DFT results

Li2Ba4MgIrO6F6 [I4/mmm]; r2SCAN+rVV10; ρ 6.39 g/cm3; E_hull (compound itself excluded from the hull) 3 meV atom⁻¹; cohesive energy 5.31 eV/atom
MnAs [P63/mmc]; r2SCAN; ρ 5.03 g/cm3; E_hull (compound itself excluded from the hull) 136 meV atom⁻¹; cohesive energy 3.36 eV/atom; DOS(E_F) 0.25 per eV per atom [experimental value: MnAs (phase not stated): density = 6.18 g/cm³ (hexagonal)]
Lu₂SiBr₂ [No. 164]; r2SCAN+D4; ρ 6.54 g/cm3; E_hull (compound itself excluded from the hull) -8 meV atom⁻¹
PON (phosphorus oxynitride) [No. 5]; r2SCAN; ρ 2.13 g/cm3; cohesive energy 4.73 eV/atom
ordered MnGa₀.₅Al₀.₅ [No. 123]; r2SCAN; ρ 6.14 g/cm3; E_hull (compound itself excluded from the hull) -2 meV atom⁻¹; cohesive energy 3.51 eV/atom; DOS(E_F) 0.33 per eV per atom
MoGa₂O₆ [No. 193]; r2SCAN; ρ 6.07 g/cm3; E_hull (compound itself excluded from the hull) 229 meV atom⁻¹; cohesive energy 5.00 eV/atom
Ta₃Te₅ [No. 11], treated as non-magnetic; r2SCAN+rVV10; ρ 8.94 g/cm3; cohesive energy 5.08 eV/atom; DOS(E_F) 0.715 per eV per atom
VBaC [No. 131]; r2SCAN; ρ 4.62 g/cm3; E_hull (compound itself excluded from the hull) 842 meV atom⁻¹; cohesive energy 4.35 eV/atom; DOS(E_F) 0.11 per eV per atom
HgFr₂O₂ [No. 136]; r2SCAN; ρ 6.20 g/cm3; E_hull (compound itself excluded from the hull) 71 meV atom⁻¹
ferrosilite (ferrous metasilicate) [No. 61]; r2SCAN+U+rVV10; ρ 4.03 g/cm3; E_hull (compound itself excluded from the hull) -4 meV atom⁻¹ [experimental value: density = 4.002 g/cm³ (ferrosilite (orthorhombic pyroxene), single crystal, 298 K)]
RuTiS₃ [No. 33]; r2SCAN+rVV10; ρ 4.99 g/cm3; E_hull (compound itself excluded from the hull) 97 meV atom⁻¹; cohesive energy 5.24 eV/atom
A15 tantalum; r2SCAN; ρ 16.25 g/cm3; cohesive energy 7.94 eV/atom; DOS(E_F) 0.48 per eV per atom [experimental value: Ta (Im-3m): density = 16.6 g/cm³ (bulk), cohesive energy = 185 kcal/mol, or 8.02 eV per atom (298 K)]
AuCu₃Cs₂F₁₁ [No. 1]; r2SCAN+U; ρ 4.93 g/cm3
Rh₅V₃ [No. 55]; r2SCAN; ρ 10.24 g/cm3; cohesive energy 5.56 eV/atom; DOS(E_F) 0.716 per eV per atom
TbBa₅Te₃ [No. 194]; r2SCAN; ρ 4.41 g/cm3; E_hull (compound itself excluded from the hull) 306 meV atom⁻¹; DOS(E_F) 0.51 per eV per atom
VAlSeS₃ [No. 12]; r2SCAN+rVV10; ρ 3.25 g/cm3; E_hull (compound itself excluded from the hull) 103 meV atom⁻¹; cohesive energy 4.38 eV/atom; DOS(E_F) 0.37 per eV per atom
Li2Ag5F12 [P-1]; r2SCAN; ρ 5.20 g/cm3; E_hull (compound itself excluded from the hull) 83 meV atom⁻¹; cohesive energy 3.11 eV/atom
Tc₃ScCu₃PrO₁₂ [No. 13]; r2SCAN+U+rVV10; ρ 6.64 g/cm3; E_hull (compound itself excluded from the hull) -22 meV atom⁻¹
Mo₂NiN₃ [No. 162]; r2SCAN; ρ 8.43 g/cm3; E_hull (compound itself excluded from the hull) 65 meV atom⁻¹; cohesive energy 5.42 eV/atom; DOS(E_F) 0.25 per eV per atom
GaSmRbH₇ [No. 4]; r2SCAN; ρ 3.45 g/cm3; E_hull (compound itself excluded from the hull) 50 meV atom⁻¹
NiLu₂O₅ [No. 55]; r2SCAN+U; ρ 8.71 g/cm3; E_hull (compound itself excluded from the hull) 113 meV atom⁻¹
Ag₂PdMo [No. 11]; r2SCAN; ρ 10.60 g/cm3; E_hull (compound itself excluded from the hull) 155 meV atom⁻¹; cohesive energy 3.77 eV/atom; DOS(E_F) 0.47 per eV per atom
MoS2 [P-62c]; r2SCAN+D4; ρ 4.69 g/cm3; E_hull (compound itself excluded from the hull) 12 meV atom⁻¹ [experimental value: MoS2 (2H, P63/mmc): density = 4.9 g/cm³]
MoFe₃O₆ [No. 8]; r2SCAN+U; ρ 5.12 g/cm3; E_hull (compound itself excluded from the hull) 46 meV atom⁻¹
Mo2CoNiPt3 [Cm]; r2SCAN; ρ 15.11 g/cm3; E_hull (compound itself excluded from the hull) 101 meV atom⁻¹; cohesive energy 5.56 eV/atom; DOS(E_F) 0.71 per eV per atom
Bi₂Sb₂Te₃ [No. 166]; rev-vdW-DF2; ρ 7.35 g/cm3; E_hull (compound itself excluded from the hull) 5 meV atom⁻¹; DOS(E_F) 0.02 per eV per atom
Rh₃Te₈ [No. 14]; r2SCAN; ρ 8.04 g/cm3; E_hull (compound itself excluded from the hull) 6 meV atom⁻¹; cohesive energy 3.52 eV/atom; DOS(E_F) 0.41 per eV per atom
CoCaSrN₂ [No. 12]; r2SCAN; ρ 4.17 g/cm3; E_hull (compound itself excluded from the hull) 42 meV atom⁻¹; cohesive energy 4.35 eV/atom
Hf₃O₄H₄ [No. 13]; r2SCAN; ρ 10.32 g/cm3; E_hull (compound itself excluded from the hull) 32 meV atom⁻¹; cohesive energy 5.83 eV/atom; DOS(E_F) 0.01 per eV per atom
MgTa [Pmma]; r2SCAN; ρ 8.56 g/cm3; E_hull (compound itself excluded from the hull) 62 meV atom⁻¹; cohesive energy 4.78 eV/atom; DOS(E_F) 0.77 per eV per atom
Nb₂SrBa₂As₄ [No. 12]; r2SCAN; ρ 5.41 g/cm3; cohesive energy 4.39 eV/atom; DOS(E_F) 0.457 per eV per atom
GeSeS [Pmmn]; r2SCAN+rVV10; ρ 4.26 g/cm3; E_hull (compound itself excluded from the hull) 41 meV atom⁻¹; cohesive energy 3.59 eV/atom [experimental value: GeSeS (α): density = 4 g/cm³]